Calculated properties

monoclinic Y2IrNi (P21/m) was studied in DFT (PBEsol), where its formation energy equals -0.62 eV atom⁻¹.
A neutral Ta vacancy in TaNbW2 (Pmmm) (32-atom cell) was studied in DFT (r2SCAN), where its electronic density of states near the Fermi level (within about 0.4 eV) equals 0.701 states/eV per atom.
a (100)-oriented orthorhombic Hf2Ga2Al surface (Fdd2) (d_slab = 11.6 Å) was studied in BLYP (remark: doubtful: it includes the strain energy of another functional's geometry), where its surface formation energy equals 1.11 J m⁻².
The Sc_Sn defect in pyrochlore lanthanum stannate (site fraction 1/8) was studied in DFT (PBEsol), where its substitution energy E_sub equals -2.38 eV.
Within DFT (PBEsol), monoclinic Al6SbPAs4 (Cm) is found to have a static dielectric constant ε_0 of 11.8.
Within DFT (PBEsol), monoclinic PdAuSn6Sb2 (C2) is found to have a Voigt–Reuss–Hill shear modulus of 20.91 GPa, a polycrystalline Young's modulus (Hill) of 56.78 GPa, a VRH Poisson's ratio of 0.358, a longitudinal wave speed c_L in a polycrystal of 3.312 km/s, a shear sound speed (polycrystalline) of 1.558 km/s and a θ_D from the mean sound velocity of 180.3 K.
The V_O^0 defect (site 3 of 4) in monoclinic lithium indium tungstate (LiInW2O8) (C2/c) (48-atom host supercell) was studied in hybrid DFT (HSE06), where its mean radial displacement of the defect's first coordination shell (positive outward) equals -0.184 Å and its displacement d_max of the most displaced host atom equals 0.677 Å.
Within GAM, orthorhombic CaSO (Imm2) (remark: doubtful: the cell and its end members may not have kept one structure) is found to have a ΔH_mix relative to CaO2 (Immm) and CaS2 (Immm) of -84.37 meV/atom.
monoclinic ordered Sc0.75In0.25N (C2/c) was studied in DFT (r2SCAN), where its formation energy equals -1.62 eV atom⁻¹.
a (110)-oriented tetragonal TaRhAl2 surface (P4/mmm) (d_slab = 16.5 Å) was studied in DFT (PBEsol), where its E_vac − E_F equals 4.53 eV.
The (001) surface of Fe2Pt2Ni5 (C2/m) (12.5 Å film) was studied in EAM (force field), where its surface formation energy equals 2.22 J m⁻².
Within DFT (r2SCAN), mercury pyroantimonate pyrochlore is found to have a length of lattice vector a of 10.40 Å.
Mg2Cd3Zn3S8 (Pm) was studied in TASK, where its computed largest energy gap near the Fermi level equals 3.394 eV and its computed E_LUMO − E_HOMO equals 3.394 eV.
The (100) surface of Ir3Rh (I4/mmm) (5.7 Å film) was studied in hybrid DFT (HSE06), where its computed E_gap equals 0.00 eV.
Y3BiMo4N12 (C2) was studied in WC (remark: doubtful: it includes the strain energy of another functional's geometry), where its formation energy equals -0.74 eV atom⁻¹.
Within hybrid DFT (HSE06), the (110) surface of SrSc4Zn5 (P4/mmm) (7.2 Å film) is found to have an electronic density of states near the Fermi level (within about 0.2 eV) of 0.605 states/eV per atom.
Within MACE-MPA-0+D3(BJ) (machine-learned potential), the Ca_Sr defect (8-fold site) in orthorhombic Sr3Sn2O7 (Cmcm) (site fraction 1/6) is found to have a substitution energy E_sub of 0.03 eV.
Mg3Zn8Sn (P3m1) was studied in DFT (r2SCAN), where its length of lattice vector a equals 5.168 Å and its length of lattice vector c equals 8.654 Å.
The Cd_Ag defect in orthorhombic Au2Ag (Fddd) (site fraction 1/8) was studied in OFR2, where its electronic density of states near the Fermi level (within about 0.4 eV) equals 0.296 states/eV per atom.
hexagonal NiPdSi (P-62m) was studied in hybrid DFT (HSE06), where its bulk modulus B_0 equals 193 GPa.
The V_Hf^0 defect in cubic NaAg3HfS4 (P-43m) (36-atom host supercell) was studied in DFT (PBEsol) (remark: doubtful: the moment doesn't fit the electron count, so bands are partly filled on this k-mesh), where its computed largest energy gap near the Fermi level equals 1.219 eV and its computed E_LUMO − E_HOMO equals 0.000 eV.
Within DFT (LDA), orthorhombic Cu3NiO4 (Fmmm) (remark: doubtful: it includes the strain energy of another functional's geometry) is found to have a ΔH_mix relative to CuO (P42/mmc) and NiO (P42/mmc) of 3.385 meV/atom.
Ru2RhNi2Al5 (P4mm) was studied in hybrid DFT (HSE06), where its computed E_gap equals 0.00 eV.
Within DFT (PBEsol), monoclinic Ba2NbN3 (C2/c) is found to have a volume per atom of 19.5 Å^3/atom.
Within PET-MAD-S 1.6 (machine-learned potential), tetragonal BaMgBiF (P4/nmm) is found to have a volume per atom of 27.0 Å^3/atom.
Sn substituting for Al in Ga5AlAs2Sb4 (Pm) (1 in 4) was studied in hybrid DFT (HSE06), where its computed largest energy gap near the Fermi level equals 0.429 eV and its computed E_LUMO − E_HOMO equals 0.000 eV.
monoclinic Sn3Pb3O8 (Pm) was studied in DFT (r2SCAN) (remark: doubtful: the gap is so narrow that the bands may be inverted), where its direction-averaged hole mass m_h (harmonic mean) equals 0.993 mₑ.
a (110)-oriented tetragonal Nb3IrPt2 surface (P4/mmm) (d_slab = 4.0 Å) was studied in DFT (PBEsol), where its E_vac − E_F equals 4.39 eV.
a (110)-oriented tetragonal YHfIr2 surface (P4/mmm) (d_slab = 6.8 Å) was studied in DFT (r2SCAN), where its surface formation energy equals 1.69 J m⁻².
Within DFT (r2SCAN), Mo substituting for Al in chalcopyrite CuAlS2 (I-42d) (1 in 8) is found to have a net μ_spin per cell of 1 Bohr magnetons and a maximum spin magnetic moment on a single atom of 0.668 Bohr magnetons.
Within hybrid DFT (HSE06), a thin (100)-oriented layer of Ti3Ru4Al (~9 Å slab cut parallel to {110} of the cubic parent structure, with Ga occupying the outermost Al sites) is found to have a computed E_gap of 0.00 eV.
Within DFT (PBEsol), hexagonal Ni5Cu (P-6m2) is found to have an electronic density of states near the Fermi level (within about 0.2 eV) of 1.677 states/eV per atom, a spin polarization P close to the Fermi level of -77.59 % and a maximum spin magnetic moment on a single atom of 0.655 Bohr magnetons.